Simulation summary

Crystal  System  Theory  Remark  Shortest O-Ir bond length between adsorbate and surface [angstrom]  Shortest C-Ir bond length between adsorbate and surface [angstrom]  Shortest C-O bond length between adsorbate and surface [angstrom]  Largest C-O bond length change, adsorbed minus free molecule [angstrom]  Largest Δd(C-C) on adsorption [angstrom]  Largest O-H bond length change, adsorbed minus free molecule [angstrom]
trifluoroacetylacetone (enol) adsorbed on Ir(111), with a quarter layer of O in fcc hollows (2×2)  0.98 intact molecules per nm²  r2SCAN+rVV10  a bond of the surface opens  2.16  2.13  1.32  0.191  0.186  -0.055